First-principles data

- nickeline (AsNi) (P63/mmc), (11-20) surface, 7.2 Å film: DFT (LDA) electronic density of states near the Fermi level (within about 0.4 eV) 0.603 states/eV per atom
- Y2Sc2Si3 (P-6m2), Ge substituting for Si (8-fold site), 1 in 12: DFT-PBEsol electronic density of states near the Fermi level (within about 0.4 eV) 0.563 states/eV per atom
- NiAs-type CrTe(11-20), 6.1 Å film: DFT-r2SCAN electronic density of states near the Fermi level (within about 0.4 eV) 0.355 states/eV per atom, spin polarisation in the vicinity of the Fermi level 82.05 %, maximum atom-resolved spin moment 3.724 μB
- Cu (Fm-3m): DFT-PBEsol electronic density of states near the Fermi level (within about 0.4 eV) 0.340 states/eV per atom
- SbSe4V (P-6m2): MS2 electronic density of states near the Fermi level (within about 0.4 eV) 0.402 states/eV per atom, spin polarisation in the vicinity of the Fermi level 16.98 %, maximum atom-resolved spin moment 1.104 μB
- Y3Sc3FeSb2 (Amm2): DFT-r2SCAN electronic density of states near the Fermi level (within about 0.4 eV) 0.902 states/eV per atom
- TaW6 (Fmmm): SCAN (remark: doubtful: the average over energy may be far from the value at the Fermi level itself, and can even change the other way) electronic density of states near the Fermi level (within about 0.4 eV) 0.418 states/eV per atom
- As2MgSi (R-3m): vdW-DF-C09 electronic density of states near the Fermi level (within about 0.4 eV) 0.371 states/eV per atom
- Mo7N8Ti (P3m1), point defect C_N (site 2 of 4), 1 in 16: DFT-r2SCAN electronic density of states near the Fermi level (within about 0.4 eV) 0.431 states/eV per atom
- SSe5Sn4Te2 (P3m1): DFT-r2SCAN electronic density of states near the Fermi level (within about 0.4 eV) 0.226 states/eV per atom
- TiVSi4 (P21/m), Cr substituting for V, 1 in 4: DFT (LDA) electronic density of states near the Fermi level (within about 0.4 eV) 0.480 states/eV per atom
- CoSiTi (Pnma): DFT (LDA) electronic density of states near the Fermi level (within about 0.4 eV) 0.796 states/eV per atom
- CN2Ta3 (Pmm2), neutral point defect V_Ta (site 3 of 4), 24-atom cell: DFT-r2SCAN electronic density of states near the Fermi level (within about 0.4 eV) 0.300 states/eV per atom
- C4NbTa2Ti (R3m): DFT-PBEsol electronic density of states near the Fermi level (within about 0.4 eV) 0.320 states/eV per atom
- AuCuSn2 (P3m1): DFT-r2SCAN electronic density of states near the Fermi level (within about 0.4 eV) 0.315 states/eV per atom
- N2TaW (Pmm2), point defect F_N (next to 4 Ta and 2 W), 6.25% F: PW91 electronic density of states near the Fermi level (within about 0.4 eV) 0.395 states/eV per atom
- beta-AlLi, neutral point defect V_Al, 32-atom cell: rSCAN electronic density of states near the Fermi level (within about 0.4 eV) 0.166 states/eV per atom
- CoNi3Si8 (P4/mmm), point defect Fe_Ni (site 2 of 2), 1 in 12: DFT (LDA) electronic density of states near the Fermi level (within about 0.4 eV) 0.174 states/eV per atom
- AlInNSb (R3m), point defect Ge_Sb, 1 in 7: DFT-r2SCAN (remark: doubtful) electronic density of states near the Fermi level (within about 0.4 eV) 0.202 states/eV per atom
- C5Nb2Ta3 (C2/m), neutral point defect Ta_Nb, 30-atom cell: DFT (LDA) electronic density of states near the Fermi level (within about 0.4 eV) 0.326 states/eV per atom
- Hf2Nb2S10Zr (P1), neutral point defect Hf_Nb (site 1 of 2), 30-atom cell: DFT (LDA) electronic density of states near the Fermi level (within about 0.4 eV) 0.259 states/eV per atom
- L12 AgAu3 (Pm-3m), point defect Cd_Ag, 1 in 8: DFT-r2SCAN electronic density of states near the Fermi level (within about 0.4 eV) 0.279 states/eV per atom
- Al6MoNb (P4/mmm), neutral point defect V_Al (next to 8 Al and 4 Nb), 32-atom cell: DFT-r2SCAN (remark: doubtful) electronic density of states near the Fermi level (within about 0.4 eV) 0.240 states/eV per atom
- Ge2Si5Sn3 (R3m), point defect P_Si (site 3 of 5), 20% P: SCAN (remark: doubtful) electronic density of states near the Fermi level (within about 0.4 eV) 0.145 states/eV per atom
- C2Hf3N2Ti (P4mm): PW91 electronic density of states near the Fermi level (within about 0.4 eV) 0.241 states/eV per atom
- Si2Ta (P3212), neutral point defect V_Si (site 1 of 2), 27-atom cell: DFT-r2SCAN electronic density of states near the Fermi level (within about 0.4 eV) 0.280 states/eV per atom
- Ag5Au (P-3m1), point defect Li_Ag (site 2 of 3), 1 in 20: DFT-PBE (remark: doubtful) electronic density of states near the Fermi level (within about 0.4 eV) 0.255 states/eV per atom
- hexagonal GePd2: DFT-PBEsol electronic density of states near the Fermi level (within about 0.4 eV) 0.248 states/eV per atom
- HfN3TiZr (P3m1), neutral point defect Ti_Hf, 24-atom cell: DFT-PBEsol electronic density of states near the Fermi level (within about 0.4 eV) 0.360 states/eV per atom
- Ta4CP3 (Pm-3m): PBE+rVV10L electronic density of states near the Fermi level (within about 0.4 eV) 0.543 states/eV per atom
- body-centered cubic Sr: DFT-PBE electronic density of states near the Fermi level (within about 0.4 eV) 1.364 states/eV per atom, shear modulus (VRH average) 5.29 GPa, VRH-averaged elastic modulus E 13.79 GPa, elastic constant C11 13.06 GPa, elastic constant C12 10.94 GPa, elastic constant C44 12.99 GPa [experimental value: Sr (Fm-3m): shear modulus = 6.08 GPa; Sr (fcc, Fm-3m): Young's modulus = 15.7 GPa (300 K, annealed)]
- Al13Os4 (C2/m): DFT-r2SCAN electronic density of states near the Fermi level (within about 0.4 eV) 0.230 states/eV per atom